Computed values

We ran PET-OMAD-S (machine-learned potential) on Y4S2TeSeH4 (space group #12) and found that its K0 is 87 GPa.
When NbTaAsP (space group #7) is calculated with GGA-PBEsol, the K0 is 197 GPa.
When In2SeS (space group R3m) is calculated with PET-OMAD-S (machine-learned potential), the K0 is 44 GPa.
We ran GGA-PBEsol on OsYNaH6 (space group #216) and found that its K0 is 73 GPa.
We ran PET-OMat-S (machine-learned potential) on Zr3HfO8 (space group #10) and found that its K0 is 199 GPa.
We ran PET-OMat-S (machine-learned potential) on CuIr2Pt (space group #123) and found that its K0 is 244 GPa.
When InTi6Ge (space group #187) is calculated with GGA-PBEsol, the K0 is 127 GPa.
We ran PET-MAD-S 1.6 (machine-learned potential) on PbGeSi8 (space group #160) and found that its K0 is 74 GPa.
We ran HSE on Ga2Li2ScCa (space group #164) and found that its K0 is 41 GPa.
When TiNbTa2N4 (space group #25) is calculated with PET-OMat-S (machine-learned potential), the K0 is 310 GPa.
When AuScY (space group #107) is calculated with HSEsol, the K0 is 75 GPa.
We ran PET-MAD-S 1.6 (machine-learned potential) on SrCaBr2 (space group R-3m) and found that its K0 is 15 GPa.
We ran PET-OMAD-S (machine-learned potential) on Hf2S (space group P-3m1) and found that its K0 is 128 GPa.
We ran GGA-PBEsol on ZnCaK2F6 (space group #225) and found that its K0 is 65 GPa.
When Ca2SCl2 (space group #166) is calculated with PET-OMat-S+D3(BJ) (machine-learned potential), the K0 is 27 GPa.
When GaNbO4 (space group F-43m) is calculated with BLYP, the K0 is 81 GPa.
When InGa3N3As (space group Cm) is calculated with GGA-PBEsol, the K0 is 121 GPa.
When SnCs2TeO6 (space group #146) is calculated with SevenNet-l3i5 (machine-learned potential), the K0 is 36 GPa.
We ran PET-MAD-S 1.6 (machine-learned potential) on In3ZnPTe3Se (space group #1) and found that its K0 is 33 GPa.
We ran GGA-PBEsol on OsZr (space group #166) and found that its K0 is 227 GPa.
We ran SevenNet-l3i5 (machine-learned potential) on InPO2 (space group R-3m) (remark: doubtful: it relaxed to a cell whose proportions differ from the given one's by over 8%) and found that its K0 is 105 GPa.
We ran SevenNet-l3i5 (machine-learned potential) on RhMnHf2 (space group #123) and found that its K0 is 151 GPa.
When InIr2Y2 (space group #71) is calculated with HSE, the K0 is 125 GPa.
We ran GGA-PBEsol on RbHI2 (space group #140) and found that its K0 is 10 GPa.
We ran PET-OMAD-S (machine-learned potential) on AgAl2BaSi (space group #107) and found that its K0 is 62 GPa.
We ran GGA-PBEsol on HfZrIn (space group P4/nmm) and found that its K0 is 101 GPa.
We ran GGA-PBEsol on TaNaCs2TeSe3 (space group #8) and found that its K0 is 14 GPa.
We ran PET-OMat-S+D3(BJ) (machine-learned potential) on AlAcLi2Se3S (space group #8) and found that its K0 is 55 GPa.
When MoTa (space group #227) is calculated with PET-OMAD-S (machine-learned potential), the K0 is 222 GPa.
When AlGaBAs3 (space group #156) is calculated with GGA-PBEsol, the K0 is 82 GPa.
When BiAgCd (space group #186) is calculated with rev-vdW-DF2, the K0 is 51 GPa.
We ran rVV10 on Pt3Se4Te2 (space group #156) and found that its K0 is 57 GPa.